First-principles data

GaCaLiN₂(102) surface (space group P2₁/c), LiGa-terminated, with N beneath / DFT (r2SCAN) / energy of the lowest unoccupied surface state below the CBM 0.78 eV / direction-averaged surface stress (tensile positive) 1.5 N/m
CuO(101) surface (space group P4₂/mmc), O-terminated, with 2 Cu beneath / DFT (r2SCAN) / energy of the lowest unoccupied surface state below the CBM 0.14 eV / direction-averaged surface stress (tensile positive) 0.6 N/m
monoclinic ErO₂H(10-1) surface, H-terminated, with O beneath / DFT (r2SCAN) (remark: 4f levels left out) / energy of the lowest unoccupied surface state below the CBM 0.11 eV / direction-averaged surface stress (tensile positive) 1.4 N/m
CuSrSF(101) surface (space group P4/nmm), Sr-terminated, with CuF beneath / DFT (r2SCAN) / energy of the lowest unoccupied surface state below the CBM 0.56 eV / direction-averaged surface stress (tensile positive) 0.1 N/m
CuBa₂TeO₆(111) surface (space group P-1), Ba-terminated, with O beneath / DFT (r2SCAN) / energy of the lowest unoccupied surface state below the CBM 0.33 eV / direction-averaged surface stress (tensile positive) 0.2 N/m
PtCu₂Y₂Ba₃O₁₀(11-1) surface (space group C2/m), O-terminated, with BaCu beneath / DFT (r2SCAN) / energy of the lowest unoccupied surface state below the CBM 0.82 eV / direction-averaged surface stress (tensile positive) 1.0 N/m
AlNa₃P₂(110) surface (space group Ibam), terminated by half a layer of Na, with Na beneath / DFT (r2SCAN) / energy of the lowest unoccupied surface state below the CBM 0.62 eV / direction-averaged surface stress (tensile positive) 0.2 N/m
Cu₃SrO₄(120) surface (space group Cmmm), Cu3SrO4-terminated, with Cu3SrO4 beneath / DFT (r2SCAN) / energy of the lowest unoccupied surface state below the CBM 0.29 eV / direction-averaged surface stress (tensile positive) 2.7 N/m
BiLuO₃(010) surface (space group Pnma), terminated by half a layer of BiO, with O beneath / DFT (r2SCAN) / energy of the lowest unoccupied surface state below the CBM 0.13 eV / direction-averaged surface stress (tensile positive) 1.5 N/m
CaVO2 (space group R-3m), (21-34) surface, ending in CaVO2 over CaVO2 / r2SCAN+U / energy of the lowest unoccupied surface state below the CBM 1.68 eV / direction-averaged surface stress (tensile positive) 1.2 N/m
Sr2NF (space group Fd-3m), (100) surface, ending in Sr over NF / DFT (r2SCAN) / energy of the lowest unoccupied surface state below the CBM 0.43 eV / direction-averaged surface stress (tensile positive) 1.0 N/m
Nd₂NCl₃(110) surface (space group Pbcn), terminated by half a layer of Cl, with Cl beneath / DFT (r2SCAN) (remark: 4f levels left out) / energy of the lowest unoccupied surface state below the CBM 0.19 eV / direction-averaged surface stress (tensile positive) 0.2 N/m